DFT results

With r2SCAN on HSE06 geometries, we obtain for In on Hf's site next to Nb on Hf's site in monoclinic HfO2 [P21/c] (charge +1, spin 1/2, about C1 symmetry, nucleus: Hf with 7 O at 2.04 to 2.23 Å, 2.23 Å from the atom with the most spin) a N↑ − N↓ in the atom's Voronoi cell of -0.012 electrons.